Calculated properties

When a neutral Sr vacancy defect (3-fold site) in Sr-Pt-Bi compound Sr8PtBi5 in I-4 (simulation box of 28 atoms) is calculated with r2SCAN+SOC, the near-Fermi-level density of states (DOS, window half-width ≈ 0.4 eV) is 0.282 states/eV per atom.

We ran DFT (r2SCAN) on an In-for-Au substitution in tantalum gold carbide Ta4AuC3 in P63/mmc (dopant: In, 25%) and found that its near-Fermi-level density of states (DOS, window half-width ≈ 0.4 eV) is 0.344 states/eV per atom.

We ran HSEsol on a neutral Cu interstitial in CuNiIrS4 in Imma (28-atom cell) and found that its near-Fermi-level density of states (DOS, window half-width ≈ 0.4 eV) is 0.204 states/eV per atom.

When a Pd-for-Pt substitution (site 1 of 2) in Rh-Pt compound RhPt3 in P4/mmm ((001)-oriented, in-plane biaxial strain of +2.4%, 1 of 24 sites doped) is calculated with DFT (LDA), the near-Fermi-level density of states (DOS, window half-width ≈ 0.4 eV) is 1.604 states/eV per atom.

When Sb substituting for Mn in CsMnAs in P4/nmm (1 in 8) is calculated with DFT (r2SCAN) (remark: doubtful: the cell's symmetry or starting geometry may have kept it from a lower structure), the near-Fermi-level density of states (DOS, window half-width ≈ 0.4 eV) is 0.207 states/eV per atom, the spin polarization near the Fermi level is -12.25 % and the net spin magnetisation per cell is 5.555 μ_B.

We ran vdW-DF-C09 on a neutral Mg vacancy defect (10-fold site) in Mg-Au-Bi compound Mg6AuBi2 in P-62m (simulation box of 27 atoms) and found that its near-Fermi-level density of states (DOS, window half-width ≈ 0.4 eV) is 0.350 states/eV per atom.

When TiPd8 in I4/mmm is calculated with r2SCAN+rVV10, the near-Fermi-level density of states (DOS, window half-width ≈ 0.4 eV) is 0.873 states/eV per atom.

When a neutral interstitial H atom in hafnium aluminum carbide Hf4AlC3 in P63/mmc (simulation box of 48 atoms) is calculated with DFT (PBEsol), the near-Fermi-level density of states (DOS, window half-width ≈ 0.4 eV) is 0.208 states/eV per atom.

When a Re-for-vanadium substitution in A15 V3Ge in Pm-3n (site fraction 1/24) is calculated with hybrid DFT (HSE06), the near-Fermi-level density of states (DOS, window half-width ≈ 0.4 eV) is 0.783 states/eV per atom.

When In2Ti4CO in P-3m1 is calculated with mBEEF, the near-Fermi-level density of states (DOS, window half-width ≈ 0.4 eV) is 0.535 states/eV per atom.

When a Ru-for-Co substitution in Pu-Co compound PuCo2 in Fd-3m (site fraction 1/16) is calculated with N12 (remark: doubtful), the near-Fermi-level density of states (DOS, window half-width ≈ 0.4 eV) is 2.359 states/eV per atom, the spin polarization near the Fermi level is 71.21 %, the net spin magnetisation per cell is 29.08 μ_B and the largest local magnetic moment (spin contribution) is 4.961 μ_B.

We ran r2SCAN+D4 on a neutral O interstitial in UB2 in P6/mmm (36-atom cell) and found that its near-Fermi-level density of states (DOS, window half-width ≈ 0.4 eV) is 0.925 states/eV per atom.